* molybdenum in #229, mode I cleavage on (210), cut between atomic planes 0.70 Å apart: DFT-r2SCAN dangling-bond density of the as-cut surface 63.0 per nm², elastic stiffness C′_33 (x′_3 along the plane normal) 448 GPa
* copper in #225, brittle cleavage along a (100) sheet of Te solutes occupying Cu lattice sites, 3.92 Te per nm² or 1 per 4 primitive cells of the plane, neutral cell, cut between atomic planes 1.79 Å apart: DFT-r2SCAN unrelaxed E_sep (opening δ = 2.2 Å) 2.119 J/m², ideal work of separation (rigid, fully separated) 2.373 J/m²
* bare hexagonal La2O3(0001) surface, O atom (in CHO2; bonded to C, and to La of the surface; accepting an H bond from O) of reacted HCOOH (split into CHO2 (on La) and H (on O)), coverage 0.83 per nm²: r²SCAN ΔSCF on r²SCAN+rVV10 geometries (remark: not checked against measurements; other products may be lower) initial-state contribution to the oxygen 1s chemical shift from oxygen bonded to carbon in HCOOH vapour -0.55 eV
* Ga7AlAs8 in F-43m, Na on Al's site, an ordered alloy: DD-RSH-CAM (remark: a further charge may be stable) highest stable defect charge state 0.00 e, minimum stable charge state -2 e